Within r2SCAN+rVV10 on rev-vdW-DF2 geometries, an ordered monolayer of the sulfonic acid C18H38O3S (R-SO3H → RSO3* + ½ H2, R = octadecyl) on pristine (111) facet of Ir (3.93 molecules per nm², 1 per cell) (remark: not checked against measurements) is found to have a Φ_bare of 5.64 eV.